According to CHGNet 0.3.0 (machine-learned potential), Ti5VO10 (space group Amm2) (+2% biaxial strain in the (001) plane) has a strain energy Es of 4.160 meV/atom and an average of the two in-plane principal stresses (tension taken as positive) of 2.943 GPa. At the PBEsol level, a 2D sheet of PbZrBr6 shows an IP of 6.93 eV.